DFT results

With RPBE at r²SCAN's lattice, we obtain for the (Si$_\text{i}$ + Bi$_\text{Si}$) complex in Si (q = -1, point group Cs) (remark: further local modes may be missing) a shortest Si–Si bond length at the defect (64-site supercell, single k-point) of 2.266 Å. With r²SCAN+rVV10, we obtain for a surface Si atom (bonded to Si and 2 Ge, and to O of the adsorbate; 0.1 Å below the adsorbate-free surface's top heavy atom) beside reacted HCOOH (turned into CH3O2 (with H from the slab, on Si)) on Si0.5Ge0.5(100)-(2×1), with one H on each dimer atom (coverage 0.82 per nm²) (remark: one random arrangement of the alloy; other products may be lower) a Si-Si bond distance of 2.35 Å, a shortest Si–Ge bond of 2.40 Å, a max. Si-Ge bond distance of 2.47 Å and a Si(surface)-O(adsorbate) bond distance of 1.65 Å. With r²SCAN+rVV10, we obtain for a surface Si atom (bonded to Si and 4 Ti, and to P of the adsorbate; 0.1 Å above the adsorbate-free surface's top heavy atom) beside reacted PH3 (split into PH2 (on Si and Ti) and H (on Si and Ti)) on clean C54-TiSi$_2$(001) (adsorption density 0.64 nm⁻²) (remark: the thin slab distorts; the surface is metastable, as it has a lower form; other products may be lower) a Si-Si bond distance of 2.55 Å, a shortest Si–Ti bond of 2.65 Å, a max. Si-Ti bond distance of 3.06 Å and a Si(surface)-P(adsorbate) bond distance of 2.29 Å.